First-principles data

[MS-B86bl] MoO3-II in P21/m, -1.5% uniaxial strain along [001]: theoretical bandgap energy = 2.26 eV [observed: unstrained MoO3 (Pnma): band gap 2.9 eV (crystalline)]
[HSE12s] V4SnN2O in P-6m2, no. 187, using the Ti4SnN2O cell parameters: theoretical bandgap energy = 0.00 eV
[vdW-DF] ScAsO4 (scandium arsenate) in P2/c, no. 13: theoretical bandgap energy = 2.60 eV
[HSEsol] Fe2AsPTe2 in P-1, no. 2: theoretical bandgap energy = 1.72 eV
[DFT-HSE06] V2WTa2 in R-3m, no. 166: theoretical bandgap energy = 0.00 eV
[HLE17] InGaS2Se in Cm, no. 8, (001) biaxial strain, ε_∥ = +2.25%, ε_⊥ = 0: theoretical bandgap energy = 0.92 eV
[DFT-HSE06] MgHfSiO5 in Cc, no. 9, using the MgTiSiO5 cell parameters: theoretical bandgap energy = 6.41 eV
[HSE12s] HfPdNiAl in P6_3mc, no. 186: theoretical bandgap energy = 0.00 eV